## Zn3SnSi2O9 (C2)
HSE06+BSE results
refractive index n at 589 nm with electron-hole interaction: 1.803

## LaS2 (Immm)
G0W0+BSE results
refractive index n at 589 nm with electron-hole interaction: 2.507

## CaAl2Se2Te2 (Cccm)
HSE06+BSE results
refractive index n at 589 nm with electron-hole interaction: 2.872

## Ca3MgS4 (Cmmm)
HSE06+BSE results
refractive index n at 589 nm with electron-hole interaction: 2.422

## MnAl2O4 spinel (Fd-3m)
HSE06+BSE results
remark: not the ground state
refractive index n at 589 nm with electron-hole interaction: 1.784
expt.: refractive index 1.848 (spinel, at 589 nm)

## MgGaAlSe2STe (P1)
HSE06+BSE results
refractive index n at 589 nm with electron-hole interaction: 2.799

## BaNaSF (P4/nmm)
HSE06+BSE results
refractive index n at 589 nm with electron-hole interaction: 2.107

## BeZn3S4 (Fmm2)
HSE06+BSE results
refractive index n at 589 nm with electron-hole interaction: 2.602

## zinc-blende GaN
HSE06+BSE results
refractive index n at 589 nm with electron-hole interaction: 2.470
expt.: refractive index 2.5 (zincblende, at 413 nm)

## KNaSr2Br6 (R3)
HSE06+BSE results
refractive index n at 589 nm with electron-hole interaction: 1.851

## Ba5SrTiO8 (Immm)
HSE06+BSE results
refractive index n at 589 nm with electron-hole interaction: 2.087

## ZnGeO3 (Pnma)
G0W0+BSE results
refractive index n at 589 nm with electron-hole interaction: 2.040

## rhombohedral ScCuO2
HSE06+BSE results
refractive index n at 589 nm with electron-hole interaction: 2.439